Computed values

HSE06 gives CaNi₂Si (Pmmn, No. 59) (keeping the BaNi₂Si lattice) an electronic DOS in a window of about ±0.2 eV centered on the Fermi energy of 0.276 states/eV per atom.
WC predicts that V2MoFe (F-43m) has an electronic DOS in a window of about ±0.2 eV centered on the Fermi energy of 0.966 states/eV per atom, a mean Fermi velocity ⟨v_F⟩ of 2.583 10⁵ m/s, a spin polarisation near the Fermi level of 38.08 % and a largest local spin magnetic moment μ_spin of 0.947 μB.
r²SCAN+D3(BJ) gives barium cuprate (P4/mmm, No. 123) an electronic DOS in a window of about ±0.2 eV centered on the Fermi energy of 0.177 states/eV per atom and a mean Fermi velocity ⟨v_F⟩ of 6.869 10⁵ m/s.
WC predicts that Sr2RuRhSi2 (P-4m2) has an electronic DOS in a window of about ±0.2 eV centered on the Fermi energy of 0.577 states/eV per atom.
PBEsol predicts that ZnNiP (P4/nmm, No. 129) has an electronic DOS in a window of about ±0.2 eV centered on the Fermi energy of 0.406 states/eV per atom, a G_H of 59.18 GPa, an isotropic Young's modulus in the Voigt–Reuss–Hill (VRH) scheme of 156.0 GPa, an elastic stiffness constant C11 of 215.8 GPa, an elastic stiffness constant C12 of 84.35 GPa and an elastic stiffness constant C13 of 104.8 GPa.
PBEsol+SOC predicts that CuPt₄Al₅ (P4/m, No. 83) has an electronic DOS in a window of about ±0.2 eV centered on the Fermi energy of 0.330 states/eV per atom.
LAK gives Fe2Zn2Ge (P-3m1) an electronic DOS in a window of about ±0.2 eV centered on the Fermi energy of 0.369 states/eV per atom, a spin polarisation near the Fermi level of -29.37 % and a largest local spin magnetic moment μ_spin of 2.656 μB.
WC predicts that Hf2GeN (P63/mmc) (-2.4% biaxial strain in the (0001) plane) has an electronic DOS in a window of about ±0.2 eV centered on the Fermi energy of 0.338 states/eV per atom.
HSE06 gives VIr₃ (Pm3̄m, No. 221) (external pressure of 3 GPa) an electronic DOS in a window of about ±0.2 eV centered on the Fermi energy of 0.343 states/eV per atom and a mean Fermi velocity ⟨v_F⟩ of 6.565 10⁵ m/s.
rev-vdW-DF2 predicts that Ca₂In (I4/mmm, No. 139) has an electronic DOS in a window of about ±0.2 eV centered on the Fermi energy of 0.675 states/eV per atom and a mean Fermi velocity ⟨v_F⟩ of 5.513 10⁵ m/s.
PBEsol predicts that yttrium dialuminide (P6/mmm, No. 191) (ε_biax = +1% in the (0001) plane) has an electronic DOS in a window of about ±0.2 eV centered on the Fermi energy of 0.405 states/eV per atom, a mean Fermi velocity ⟨v_F⟩ of 5.730 10⁵ m/s and a mean in-plane stress (negative in compression) of 1.512 GPa.
PBEsol gives CsCl-type PdAl (remark: doubtful: two programs disagree under PBEsol) an electronic DOS in a window of about ±0.2 eV centered on the Fermi energy of 0.316 states/eV per atom, a mean Fermi velocity ⟨v_F⟩ of 9.901 10⁵ m/s, a Drude ħω_p (rms average over x, y and z) of 8.099 eV and a (ρλ)_avg over directions of 8.023 10⁻¹⁶ Ω m².
r²SCAN predicts that Ti₃Fe (Immm, No. 71) has an electronic DOS in a window of about ±0.2 eV centered on the Fermi energy of 0.969 states/eV per atom and a mean Fermi velocity ⟨v_F⟩ of 2.388 10⁵ m/s.
MS2 gives V2MoCr (F-43m) an electronic DOS in a window of about ±0.2 eV centered on the Fermi energy of 0.928 states/eV per atom and a mean Fermi velocity ⟨v_F⟩ of 4.672 10⁵ m/s.
BEEF-vdW predicts that Ba₂LaAu (P4/mmm, No. 123) has an electronic DOS in a window of about ±0.2 eV centered on the Fermi energy of 1.615 states/eV per atom and a mean Fermi velocity ⟨v_F⟩ of 2.662 10⁵ m/s.
WC predicts that MoNi₂Ru (P4/mmm, No. 123) has an electronic DOS in a window of about ±0.2 eV centered on the Fermi energy of 1.591 states/eV per atom and a mean Fermi velocity ⟨v_F⟩ of 2.555 10⁵ m/s.
PBEsol gives Cu₃Ni (R3̄m, No. 166) an electronic DOS in a window of about ±0.2 eV centered on the Fermi energy of 0.508 states/eV per atom and a mean Fermi velocity ⟨v_F⟩ of 5.475 10⁵ m/s.
MS2 predicts that VNi (P4/mmm, No. 123) has an electronic DOS in a window of about ±0.2 eV centered on the Fermi energy of 0.832 states/eV per atom and a mean Fermi velocity ⟨v_F⟩ of 3.795 10⁵ m/s.
rev-vdW-DF2 gives BaCdSn (Imm2, No. 44) an electronic DOS in a window of about ±0.2 eV centered on the Fermi energy of 0.349 states/eV per atom.
HSE06 predicts that Pt₆CdAg₃ (Pm, No. 6) has an electronic DOS in a window of about ±0.2 eV centered on the Fermi energy of 0.415 states/eV per atom.
HSE06 gives TiHfNi (Fmmm, No. 69) an electronic DOS in a window of about ±0.2 eV centered on the Fermi energy of 0.674 states/eV per atom.
r²SCAN+D3(BJ)+SOC predicts that NbWTi2Si4 (Pmm2) has an electronic DOS in a window of about ±0.2 eV centered on the Fermi energy of 0.487 states/eV per atom.
LAK gives TaWS2Se2 (P3m1) an electronic DOS in a window of about ±0.2 eV centered on the Fermi energy of 0.404 states/eV per atom.
LDA predicts that MnFeNiGa (F4̄3m, No. 216) (external pressure of 5 GPa) has an electronic DOS in a window of about ±0.2 eV centered on the Fermi energy of 0.742 states/eV per atom, a mean Fermi velocity ⟨v_F⟩ of 1.460 10⁵ m/s, a spin polarisation near the Fermi level of 73.63 % and a largest local spin magnetic moment μ_spin of 2.615 μB.
r²SCAN+SOC gives Ga₂Al₂AsSb₃ (P3m1, No. 156) (ε_biax = +2% in the (112̄0) plane) an electronic DOS in a window of about ±0.2 eV centered on the Fermi energy of 0.019 states/eV per atom, a strain-induced change in total energy of 8.315 meV per atom and a mean in-plane stress (negative in compression) of 2.361 GPa.
PBEsol gives In2Ga3AsBi4 (R3m) (on the lattice of In2Al3AsBi4) an electronic DOS in a window of about ±0.2 eV centered on the Fermi energy of 0.173 states/eV per atom.
LDA predicts that VAu (P4/nmm, No. 129) (external pressure of 16 GPa) has an electronic DOS in a window of about ±0.2 eV centered on the Fermi energy of 1.217 states/eV per atom, a mean Fermi velocity ⟨v_F⟩ of 2.379 10⁵ m/s and a largest local spin magnetic moment μ_spin of 0.000 μB.
rMS-RPBEl gives In₄AlPSb₄ (R3m, No. 160) an electronic DOS in a window of about ±0.2 eV centered on the Fermi energy of 0.037 states/eV per atom.
LAK predicts that WCo (P4/mmm, No. 123) has an electronic DOS in a window of about ±0.2 eV centered on the Fermi energy of 0.470 states/eV per atom and a mean Fermi velocity ⟨v_F⟩ of 6.324 10⁵ m/s.
r²SCAN predicts that MoAu2 (Fd-3m) has an electronic DOS in a window of about ±0.2 eV centered on the Fermi energy of 1.066 states/eV per atom and a Drude ħω_p (rms average over x, y and z) of 4.283 eV.
LDA gives Ti₃VGa₂N₂ (P3m1, No. 156) an electronic DOS in a window of about ±0.2 eV centered on the Fermi energy of 0.522 states/eV per atom.
rVV10 predicts that TiMoS₄ (R3m, No. 160) has an electronic DOS in a window of about ±0.2 eV centered on the Fermi energy of 0.347 states/eV per atom, a G_H of 28.19 GPa, an isotropic Young's modulus in the Voigt–Reuss–Hill (VRH) scheme of 71.70 GPa, an elastic stiffness constant C11 of 173.8 GPa, an elastic stiffness constant C12 of 57.93 GPa and an elastic stiffness constant C13 of 14.43 GPa.